DFT results

r²SCAN+U run on Mn2V3W(PO4)6 (P1) finished: average atomic basin volume of manganese from Bader analysis = 11.7 Å3, average atomic basin volume of vanadium from Bader analysis = 7.8 Å3, average atomic basin volume of tungsten from Bader analysis = 9.7 Å3, average atomic basin volume of phosphorus from Bader analysis = 2.8 Å3, average atomic basin volume of oxygen from Bader analysis = 15.4 Å3
r²SCAN+U run on Li2CdPuCl8 (P2/m) finished: average atomic basin volume of lithium from Bader analysis = 4.0 Å3, average atomic basin volume of cadmium from Bader analysis = 16.2 Å3, average atomic basin volume of plutonium from Bader analysis = 18.0 Å3, average atomic basin volume of chlorine from Bader analysis = 31.9 Å3